Computed values

formula; case; theory; remark; total energy difference, heaped or upright configuration minus flat-lying configuration [eV]
a 5-atom Pd cluster on bare RuAl(110); unreacted with the surface; RPBE; the same calculation in r2SCAN+rVV10 missed its lab check; 1.46
In_3 cluster on H-terminated 4H-SiC(0001) (one H per top-layer Si atom); unreacted with the surface; PBEsol; the same calculation in r2SCAN+rVV10 missed its lab check; -0.03
cluster of 4 Re atoms on the bare GaAs(110) surface; unreacted with the surface; r²SCAN+rVV10; "this method missed its lab check; may include a change of the surface itself; an atom lies within the surface; rests on an intact structure that is metastable against reacting with the surface; the flat form isn't level"; 1.02
supported Re_3 cluster on a single layer of MoS₂; unreacted with the surface; r²SCAN+rVV10; "this method missed its lab check; rests on an intact structure that is metastable against reacting with the surface"; -0.93
6-atom Pt cluster on hydroxylated monoclinic HfO₂(1̄11), with 2.3 terminal OH and 2.3 bridging OH per nm²; unreacted with the surface; rev-vdW-DF2; "the same calculation in r2SCAN+rVV10 missed its lab check; rests on an intact structure that is metastable against reacting with the surface; the flat form isn't level"; -0.62
graphene-supported W_3 cluster; unreacted with the surface; rev-vdW-DF2; the same calculation in r2SCAN+rVV10 missed its lab check; -0.17
Mn_6 on bare Si(100)-p(2×2) with tilted (buckled) dimers; unreacted with the surface; PBEsol; "the same calculation in r2SCAN+rVV10 missed its lab check; an atom lies within the surface; the program warned about an electronic state; the flat form isn't level"; 1.00
cluster of 4 Bi atoms on the bare GaN(101̄0) surface; unreacted with the surface; rev-vdW-DF2; the same calculation in r2SCAN+rVV10 missed its lab check; 0.97
a 2-atom In cluster on bare wurtzite ZnO(10-10); unreacted with the surface; PBEsol; "the same calculation in r2SCAN+rVV10 missed its lab check; the heaped form may be barely stable, or a saddle"; 1.07
6-atom Re cluster on bare C54-TiSi₂(001); unreacted with the surface; RPBE; "the same calculation in r2SCAN+rVV10 missed its lab check; rests on an intact structure that is metastable against reacting with the surface; the thin slab distorts; the surface is metastable, as it has a lower form"; -0.30
cluster of 4 Re atoms on the clean Ta termination of θ-TaN(0001); unreacted with the surface; r²SCAN+rVV10; "this method missed its lab check; the slab's magnetism may be an artefact"; 2.37
a 5-atom Zn cluster on bare TiC(100); unreacted with the surface; PBEsol; the same calculation in r2SCAN+rVV10 missed its lab check; -0.09
Re_2 cluster on β-Si₃N₄(101̄0) with 4.5 NH₂ and 4.5 NH groups per nm²; unreacted with the surface; rev-vdW-DF2; "the same calculation in r2SCAN+rVV10 missed its lab check; may include a change of the surface itself; the flat form isn't level"; -0.03
cluster of 4 Al atoms on the bare RuO₂(110) surface; unreacted with the surface; PBEsol; "the same calculation in r2SCAN+rVV10 missed its lab check; a larger cell may hold a lower, longer shape; rests on an intact structure that is metastable against reacting with the surface; the slab's magnetism may be an artefact"; 1.02
Co_4 on clean α-MoO₃(010); unreacted with the surface; rev-vdW-DF2; "the same calculation in r2SCAN+rVV10 missed its lab check; may include a change of the surface itself; an atom lies within the surface; the flat form isn't level"; 0.35
a 5-atom Mg cluster on bare β-Mo2N(001); unreacted with the surface; r²SCAN+rVV10; "this method missed its lab check; a larger cell may hold a lower, longer shape; the slab's magnetism may be an artefact"; 1.15
Sb_4 on bare Ge(100)-p(2×2) with tilted (buckled) dimers; unreacted with the surface; rev-vdW-DF2; the same calculation in r2SCAN+rVV10 missed its lab check; 0.22
a 2-atom Sb cluster on α-cristobalite SiO2(101) with 2.4 OSiMe3 and 2.4 OH per nm²; unreacted with the surface; rev-vdW-DF2; "the same calculation in r2SCAN+rVV10 missed its lab check; may include a change of the surface itself; an atom lies within the surface"; -0.03
supported Ni_3 cluster on a single layer of MoTe₂; unreacted with the surface; r²SCAN+rVV10; "this method missed its lab check; an atom lies within the surface; rests on an intact structure that is metastable against reacting with the surface; the flat form isn't level"; 0.77
a 5-atom Al cluster on bare rutile TiO2(110); unreacted with the surface; PBEsol; "the same calculation in r2SCAN+rVV10 missed its lab check; an atom lies within the surface; the lowest form lies wholly beneath the top layer; the two forms lie at unlike depths, so it's no preference of shape; depends on the slab's thickness"; 3.48
Rh_6/h-La₂O₃(0001) (bare); unreacted with the surface; HSE06+D3(BJ)//r²SCAN+rVV10; the same calculation in r2SCAN+rVV10 missed its lab check; -0.85
Cu_3 on clean monoclinic WO₃(001); unreacted with the surface; PBEsol; the same calculation in r2SCAN+rVV10 missed its lab check; 0.57
Zn_n cluster (n = 2) adsorbed on a 1T-phase HfS₂ monolayer; unreacted with the surface; PBEsol; the same calculation in r2SCAN+rVV10 missed its lab check; 0.01
Bi_5 supported on the 0.5 ML (2×1) phase of O chemisorbed in the threefold hollows of Mo(110); unreacted with the surface; PBEsol; "the same calculation in r2SCAN+rVV10 missed its lab check; a larger cell may hold a lower, longer shape; rests on an intact structure that is metastable against reacting with the surface; the flat form isn't level"; 0.20
3-atom manganese cluster on the (111) surface of silver; unreacted with the surface; RPBE; the same calculation in r2SCAN+rVV10 missed its lab check; 0.81
6-atom indium cluster on the (111) surface of iridium; unreacted with the surface; r²SCAN+rVV10; "this method missed its lab check; a larger cell may hold a lower, longer shape"; 1.13
cluster of 6 Bi atoms on the bare MgO(100) surface; unreacted with the surface; HSE06+D3(BJ)//r²SCAN+rVV10; "the same calculation in r2SCAN+rVV10 missed its lab check; the flat form isn't level"; -1.46
cluster of 6 W atoms on the bare IrO₂(110) surface; unreacted with the surface; PBEsol; "the same calculation in r2SCAN+rVV10 missed its lab check; may include a change of the surface itself; a larger cell may hold a lower, longer shape; rests on an intact structure that is metastable against reacting with the surface; the thin slab distorts"; -0.65
6-atom tantalum cluster on the (111) surface of platinum; unreacted with the surface; RPBE; "the same calculation in r2SCAN+rVV10 missed its lab check; a larger cell may hold a lower, longer shape; rests on an intact structure that is metastable against reacting with the surface"; 0.29
2-atom zinc cluster on the (100) surface of copper; unreacted with the surface; r²SCAN+rVV10; this method missed its lab check; 1.34
3-atom Zn cluster on the bare (001) surface of tetragonal, β-Mo₂N-type W₂N; unreacted with the surface; RPBE; "the same calculation in r2SCAN+rVV10 missed its lab check; the surface is metastable, as it has a lower form"; 1.11
5-atom titanium cluster on the (111) surface of rhodium; unreacted with the surface; RPBE; "the same calculation in r2SCAN+rVV10 missed its lab check; a larger cell may hold a lower, longer shape"; 2.39